## amorphous Si$_{3}$N$_{4}$ film surface with NH$_{2}$ and NH site densities of 4.3 and 4.3 nm⁻², respectively, reaction Ru(PhEt)(Et-chd) → Ru(PhEt)* + Et-chd (Ru(PhEt)(Et-chd) = (1-ethyl-1,4-cyclohexadiene)(ethylbenzene)ruthenium) at a full inhibitor layer of acetic acid (bound by AcOH + NH2* → C2H3O2* + NH3; 4.3 per nm²), less one molecule per cell,, 1.16 nm² cell, gas at 10 Pa
transition-state theory on rev-vdW-DF2//r2SCAN+rVV10 results
remark: not checked against measurements; from a constrained structure, not a true saddle; its edge-sharing tetrahedra may be unusually reactive; one patch of a glass that a learned potential made; the slab has a lower form; with estimated vibrations
log10 of the reaction probability per collision (250 °C): -18.6

## NMe3 adsorbed on amorphous SiO2 with 4.1 OH per nm², coverage 0.69 per nm², intact
r2SCAN+rVV10 results
remark: one small patch, and a learned potential made the glass; the surface is metastable, as it has a lower form; at best metastable, as a reacted form is lower in r2SCAN+rVV10
net Bader charge on the adsorbate: 0.14 e
vacuum level shift on adsorption: -0.53 eV

## otherwise H-covered Ge(001)-2×1, strained by −3.0% in its plane, reaction Cl* + H* → HCl(g) (recombinative desorption; both atoms leave one Ge atom) with both atoms from the first of two neighbouring top atoms that aren't dimerised (GeH-Cl and GeH-H), 2.41 nm² cell
r2SCAN+rVV10 results
remark: not checked against measurements
reaction energy (to the separated products): 1.42 eV
reaction energy (to the adsorbed products, before desorption): 1.18 eV
desorption energy of the gaseous product: 0.24 eV

## Hf$_{0.5}$Zr$_{0.5}$O$_{2}$ in the monoclinic P21/c phase, clamped to the polar phase's (001) plane at 0% biaxial strain, in its own lowest orientation, one quasi-random Hf16Zr16O64 cell
LDA results
remark: not checked against measurements
calculated band gap: 3.78 eV

## amorphous InGaZnO4, Ga atom (bonded to 5 O; to 6 O without the defect; 3.74 Å from the defect) at interstitial H (charge -1; as H on metal; nearest metals Zn at 1.7 Å, Zn at 1.8 Å, In at 2.2 Å, Zn at 2.5 Å and In at 3.2 Å)
LAK on r2SCAN geometries results
remark: such values missed their lab check; a learned potential made the glass; usually not the lowest form at this charge
quadrupole coupling C_Q of ⁷¹Ga: 15.9 MHz

## single K atom on freestanding 1T-ZrS$_{2}$ monolayer with two S vacancies at nearest sites on opposite faces, where it lands
r2SCAN+rVV10 results
remark: the spin state depends on the k-mesh
Hirshfeld moment of K: 0.03 μB
net spin moment: 1 μB

## (110) surface of molybdenum with a 2×1 superstructure of oxygen in threefold hollows at half-monolayer coverage, N atom (bonded to 2 C and Zr, and to Mo of the surface) of intact adsorbed Zr(NMe2)4, coverage 0.89 per nm²
r2SCAN ΔSCF on r2SCAN+rVV10 geometries results
remark: not checked against measurements; partly dissociated, with a bond stretched by over 18%
core-level N 1s binding-energy shift (relative to N bonded to 2 C and Zr in gaseous Zr(NMe2)4, after adding the adsorbate-free surface's work function): 0.39 eV
initial-state part of the N 1s shift (relative to N bonded to 2 C and Zr in gaseous Zr(NMe2)4, after adding the adsorbate-free surface's work function): 2.49 eV
final-state (screening) part of the N 1s shift (relative to N bonded to 2 C and Zr in gaseous Zr(NMe2)4, after adding the adsorbate-free surface's work function): -2.10 eV

## amorphous In-Ga-Zn oxide (In:Ga:Zn = 2:1:1), O atom (neighbours Ga at 1.84 Å (which has 4 O), Zn at 1.94 Å (4 O), In at 2.03 Å (6 O)), defect-free, quenched sample 3, 1 eV broadening, energy scale calibrated to ZnO's measured peak
r2SCAN with a full core hole results
remark: not checked against measurements; a learned potential made the glass
peak cross-section of the O K-edge absorption (1st of 2 peaks): 0.86 Mb
peak cross-section of the O K-edge absorption (2nd of 2 peaks): 0.99 Mb